{"formula": "Zn at the Σ11 (332)[1-10] symmetric tilt grain boundary in bcc Mo", "case": "one solute atom per 0.93 nm²", "xc": "PBEsol", "remark": "only its sign in r2SCAN was checked against measurements", "Rice-Wang change in the work of separation per solute atom (negative if embrittling) (solute at its most stable site on either fracture surface) [eV]": -0.94}
{"formula": "nitrogen atom in an interstitial hole at the Σ5 (310)[001] symmetric tilt coincidence-site-lattice boundary in CsCl-structure NiAl", "case": "one solute atom per 0.78 nm²", "xc": "r2SCAN", "remark": "not checked against measurements; the host has moments that may be an artifact", "Rice-Wang change in the work of separation per solute atom (negative if embrittling) (solute at its most stable site on either fracture surface) [eV]": -1.13, "change in the work of separation per area (solute at its most stable site on either fracture surface) [J/m²]": -0.23, "free-surface segregation energy from an interstitial site in bulk NiAl (negative if bound) (solute at its most stable site on either fracture surface) [eV]": -2.51}
{"formula": "Cu (fcc) sigma-3 (112)[1-10] symmetric tilt grain boundary containing Si", "case": "one solute atom per 0.63 nm²", "xc": "PBEsol", "remark": "only its sign in r2SCAN was checked against measurements", "Rice-Wang change in the work of separation per solute atom (negative if embrittling) (solute at its most stable site on either fracture surface) [eV]": -0.21}
{"formula": "interstitial B at the coincidence interface of NiAl(110) with bcc Ta(110)", "case": "one solute atom per 0.70 nm², matched at 2:3 surface cells, rotated by 0°, Ta strained by 0.1% and 0.1%", "xc": "RPBE", "remark": "the same calculation in r2SCAN missed its lab check; an idealized interface, with no sites tried inside the Ta; the conductor would break within itself first", "Rice-Wang change in the work of separation per solute atom (negative if embrittling) (solute on the NiAl fracture surface) [eV]": 1.73}
{"formula": "S substituting for Al at the metastable form of the coincidence interface of IrAl(110) with O-terminated α-quartz SiO2(0001)", "case": "one solute atom per 1.27 nm², matched at 10:6 surface cells, rotated by 0°, SiO2 strained by 1.4% and -0.6%", "xc": "RPBE", "remark": "the same calculation in r2SCAN missed its lab check; an idealized interface, with no sites tried inside the SiO2; the partner has distorted; the clean interface may be only metastable; the conductor would break within itself first; the fracture surfaces are metastable; the bare oxygen-rich face may have a lower form", "Rice-Wang change in the work of separation per solute atom (negative if embrittling) (solute on the IrAl fracture surface) [eV]": -2.57}
{"formula": "Ni substitution for Mo at the (112)[1-10] symmetric tilt GB in C11b-type MoSi2", "case": "one solute atom per 0.82 nm²", "xc": "PBEsol", "remark": "not checked against measurements", "Rice-Wang change in the work of separation per solute atom (negative if embrittling) (solute at its most stable site on either fracture surface) [eV]": -1.74}
{"formula": "Mo substitution for W at the (112)[1-10] symmetric tilt GB in C11b-type WSi2", "case": "one solute atom per 0.82 nm²", "xc": "RPBE", "remark": "not checked against measurements", "Rice-Wang change in the work of separation per solute atom (negative if embrittling) (solute at its most stable site on either fracture surface) [eV]": -0.01}
{"formula": "sulfur at the coincidence-lattice interface between the (110) face of Mo and the (001) face of TiN", "case": "one solute atom per 0.84 nm², matched at 12:10 surface cells, rotated by 26.2°, TiN strained by -1.9% and -4.1%", "xc": "PBEsol", "remark": "the same calculation in r2SCAN missed its lab check; an idealized interface, with no sites tried inside the TiN; the fracture surfaces are metastable", "Rice-Wang change in the work of separation per solute atom (negative if embrittling) (solute on the TiN fracture surface) [eV]": 1.90}
{"formula": "chlorine at the coincidence-lattice interface of molybdenum (110) with the (0001) face of β-phase Si3N4", "case": "one solute atom per 1.05 nm², matched at 15:2 surface cells, rotated by 19.5°, Si3N4 strained by 3.6% and 1.5%", "xc": "PBEsol", "remark": "the same calculation in r2SCAN missed its lab check; an idealized interface, with no sites tried inside the Si3N4; the fracture surfaces are metastable", "Rice-Wang change in the work of separation per solute atom (negative if embrittling) (solute on the Mo fracture surface) [eV]": -2.95}
{"formula": "Mo at the (11-23)[1-100] symmetric tilt grain boundary in hcp Ru", "case": "one solute atom per 0.83 nm²", "xc": "RPBE", "remark": "only its sign in r2SCAN was checked against measurements", "Rice-Wang change in the work of separation per solute atom (negative if embrittling) (solute at its most stable site on either fracture surface) [eV]": 0.03}
{"formula": "ruthenium at the coincidence-lattice interface of copper (111) with the (0001) face of β-phase Si3N4", "case": "one solute atom per 0.50 nm², matched at 9:1 surface cells, rotated by 0°, Si3N4 strained by -0.3% and -0.3%", "xc": "r2SCAN", "remark": "this method missed its lab check; an idealized interface, with no sites tried inside the Si3N4; the conductor would break within itself first; the fracture surfaces are metastable", "Rice-Wang change in the work of separation per solute atom (negative if embrittling) (solute on the Cu fracture surface) [eV]": 0.53, "change in the work of separation per area (solute on the Cu fracture surface) [J/m²]": 0.17}
{"formula": "Cl substituting for Al at the coincidence interface of Al3Sc(111) with two sheets of graphene", "case": "one solute atom per 0.87 nm², matched at 3:16 surface cells, rotated by 30°, graphene strained by 1.8% and 1.8%", "xc": "rev-vdW-DF2", "remark": "the same calculation in r2SCAN missed its lab check; an idealized interface, with no sites tried inside the graphene", "Rice-Wang change in the work of separation per solute atom (negative if embrittling) (solute on the Al3Sc fracture surface) [eV]": -0.60}